Calculated properties

HfSe2 (space group Pnma, No. 62) by hybrid DFT (HSE06) -> D_calc 9.008 g/cm3, ⟨dNN⟩ 2.764 Å, lattice parameter a 7.143 Å, unit cell dimension b 4.012 Å, cell parameter along the c axis 8.656 Å, mean first-shell distance at the Se site 2.781 Å [measured: HfSe2 (P-3m1): density 7.46 g/cm³]
LuYPd4Al2 (space group P-6m2) by DFT (r2SCAN) -> D_calc 8.407 g/cm3, ⟨dNN⟩ 2.685 Å, lattice parameter a 4.328 Å, cell parameter along the c axis 9.055 Å, mean distance d_avg of the 8 nearest atoms from the Lu site 2.921 Å
ScYRb2S4 (space group P-3m1, No. 164) by DFT (r2SCAN) -> D_calc 3.474 g/cm3, ⟨dNN⟩ 2.849 Å, lattice parameter a 3.959 Å, cell parameter along the c axis 15.25 Å, mean distance d_avg of the 6 nearest atoms from the Rb site 3.297 Å
CrV2Ti3N6 (space group C2/m, No. 12) by DFT (r2SCAN) -> D_calc 5.722 g/cm3, ⟨dNN⟩ 2.076 Å, lattice parameter a 5.122 Å, unit cell dimension b 9.055 Å, cell parameter along the c axis 5.069 Å, interaxial angle β in the conventional cell 109.6 °